crystal; symmetry; method; result
Bi₃SbS₆; P2₁/m, No. 11; r2SCAN; "density 5.80 g/cm³; energy above competing phases 25 meV/atom; cohesive energy 3.06 eV/atom"
CuAlSeS; Cc, No. 9; r2SCAN; "density 4.20 g/cm³; energy above competing phases 5 meV/atom; cohesive energy 4.10 eV/atom"
NaZr₆₃; Im3̄m, No. 229; MS2; "density 6.59 g/cm³; states at Fermi level 1.58 per eV per atom"
Ba₈LuCr₇F₄₀; P1, No. 1; r2SCAN+U; "density 5.02 g/cm³; energy above competing phases 14 meV/atom"